Calculated properties

r2SCAN+rVV10 on rescaled r2SCAN geometries predicts that the point defect O_{i} in tantalum mononitride (TaN) [P-62m, #189] (most stable position, O coordination: 4 Ta + 6 N, O source: O2(g)) (remark: not checked against measurements) has a solution energy (without zero-point energy) of -2.49 eV and a solution energy (with zero-point energy from r2SCAN) of -2.42 eV.